Calculated properties

Task: estimate the PBEsol result for NbVW$_2$ (space group #216) (remark: doubtful: two programs disagree under PBEsol).
Answer: λ$_e$-ph 0.397

Q: What does r²SCAN give for Ti$_2$Zn$_2$Sn (space group #65)?
A: The λ$_e$-ph is 0.303 and the mean free path of electrons at 300 K is 3.926 nm.

Task: estimate the PBEsol result for PdCu$_3$ (space group #63) (on the lattice of PdZn3).
Answer: λ$_e$-ph 0.166 and mean free path of electrons at 300 K 21.12 nm

Task: estimate the r²SCAN result for BaCaZnIn (space group #216) (remark: doubtful).
Answer: λ$_e$-ph 1.142 and mean free path of electrons at 300 K 2.797 nm